Q: What does PBE+D3(BJ) give for a sheet of ClNZn2 (space group R3m) (1L nanosheet)?
A: The cleavage energy is 0.34 J/m2.

Q: What does rev-vdW-DF2 give for ordered Sc0.5In0.5N(010) surface (space group Pmmn) (6.9 Å thick layer)?
A: The calculated smallest direct gap is 1.751 eV.

Task: estimate the PET-OMat-S (machine-learned potential) result for TiZr2SnS8 (space group C2/m).
Answer: volume 23.2 Å³/atom

Measurements on HfO2 (phase not stated) find an electron affinity of 2.7 eV.
Task: estimate the SCAN result for baddeleyite-type HfO2(001) surface (10.5 Å thick layer) (remark: doubtful: the cells may differ in a second way, such as a distortion that only some of them made, so their differences needn't come from the stated change).
Answer: electron affinity 2.93 eV

Q: What does SevenNet-0 (machine-learned potential) give for ClCs2PTi (space group P-6m2)?
A: The formation energy is -0.82 eV/atom.

Q: What does r2SCAN meta-GGA give for BrHSr(100) surface (space group P4/nmm) (10.5 Å thick layer)?
A: The calculated smallest direct gap is 4.258 eV.

Task: estimate the optB88-vdW result for a neutral Ti-on-Hf antisite in HfTiN (space group Cmmm) (24-atom cell).
Answer: density of states within about 0.4 eV of the Fermi level 0.516 states/eV per atom

Task: estimate the rSCAN result for a neutral missing Se atom (v_{Se}) (next to 3 Ti) in TiSnSe4 (titanium tin selenide) (space group P-3m1) (cell size N_atoms = 24).
Answer: density of states within about 0.4 eV of the Fermi level 0.348 states/eV per atom

Task: estimate the DFT (PBEsol) result for a neutral Mo-on-Pt antisite defect (Mo_{Pt}) in Mo-Pt compound MoPt (space group P-6m2) (biaxial ε∥ = -1% on (0001), 36 atoms/cell).
Answer: density of states within about 0.4 eV of the Fermi level 0.800 states/eV per atom

Task: estimate the r2SCAN meta-GGA result for neutral interstitial Ga (Ga_{i}) in ordered In0.4Ga0.6Sb (space group Cm) (relative to the pure elements, supercell of 30 atoms).
Answer: formation energy 1.90 eV

Q: What does DFT (PBEsol) give for Ge3N4 (space group I-43d)?
A: The calculated widest gap near the Fermi level is 1.889 eV and the calculated gap between filled and empty levels is 1.889 eV.

Q: What does DFT (PBE) give for ordered CdS0.5Se0.375Te0.125 (space group Pm)?
A: The lattice constant a is 7.480 Å, the lattice constant b is 4.322 Å, the lattice constant c is 14.35 Å, the density is 5.060 g/cm³, the mean distance to the nearest neighbour is 2.610 Å and the β of the conventional cell is 100.1 °.